Computed values

Within HSE06 on r²SCAN geometries, an additional aluminum atom in the amorphous SrTiO3 matrix (Fermi level at mid-gap) (remark: not checked against measurements; a learned potential made the glass) is found to have a most stable charge state of 3 e. Within PBEsol on r²SCAN geometries, an additional calcium atom in the amorphous Si3N4 matrix (Fermi level at mid-gap) (remark: not checked against measurements; a learned potential made the glass; no lower charge was tried; the guest binds to a flaw of the glass in some cells) is found to have a most stable charge state of 0.00 e. Within DD-PBE0 on r²SCAN geometries, an additional indium atom in the amorphous Ta2O5 matrix (Fermi level at mid-gap) (remark: not checked against measurements; a learned potential made the glass) is found to have a most stable charge state of 3 e. an interstitial Na in fluorinated silica glass (SiOF) containing 7% F (Fermi level at mid-gap) was studied in PBEsol on r²SCAN geometries (remark: not checked against measurements; the glass is a bond-switching model), where its most stable charge state equals 1 e. an extra Ga atom in hydrogenated amorphous silicon, with 10% H (Fermi level at mid-gap) was studied in HSE06 on r²SCAN geometries (remark: not checked against measurements; a learned potential made the glass; the cell was lower at charge 0, which isn't counted), where its most stable charge state equals 1 e. Ti substituting for Si at the interstitial-type Frank partial in elemental silicon (Si) (space group Fd-3m) (Burgers vector 1/3⟨111⟩, line along ⟨110⟩, fault plane (111), core structure: 5/7 ring, with every atom fourfold, one defect per 15.4 Å of line) was studied in HSE06 on r²SCAN geometries (remark: not checked against measurements), where its ground-state charge of the core-segregated defect with E_F at the middle of the band gap equals 0.00 e, its equilibrium charge state q in the bulk for E_F = E_VBM + E_g/2 equals 0.00 e and its 0/-1 charge-state transition energy in the bulk crystal, away from the dislocation, referenced to the bulk valence band edge equals 0.96 eV. Within DD-PBE0 on r²SCAN geometries, Al interstitial in amorphous SiOCN with an H content of 11% (Fermi level at mid-gap) (remark: not checked against measurements; the glass is a bond-switching model) is found to have a most stable charge state of 1 e. Within HSE06 on r²SCAN geometries, an additional gallium atom in the amorphous Al2O3 matrix (Fermi level at mid-gap) (remark: not checked against measurements; a learned potential made the glass) is found to have a most stable charge state of 1 e.